First-principles data

* SiOCH, modeled as methylated amorphous SiO2 with 2.8 Si-CH3 and 1.4 OH per nm², reaction O-H* + Ru(EtCp)(NC4H4) → O-Ru(EtCp)* + pyrrole (Ru(EtCp)(NC4H4) = (ethylcyclopentadienyl)(pyrrolyl)ruthenium), 1.45 nm² of surface per supercell: HSE06-D3(BJ)//r2SCAN+rVV10 (remark: r2SCAN+rVV10 missed its lab check on barriers; one patch of a glass that a learned potential made; the slab may have a lower form) activation energy from the adsorbed state 1.41 eV, ETS − E(separated reactants) 0.21 eV